Task: estimate the SevenNet-0 (machine-learned potential) result for corundum-type Mg4Ta2O9 (+2% biaxial strain in the (11-20) plane).
Answer: energy relative to the unstrained cell 6.980 meV/atom and mean in-plane stress, positive in tension 4.898 GPa